DFT results

Crystal; Symmetry; Functional; DFT+Hubbard-I bandgap, when zero or bounded by a 4f state [eV]
YbPtIn; #189; PBEsol with Hubbard-I f levels; 0.00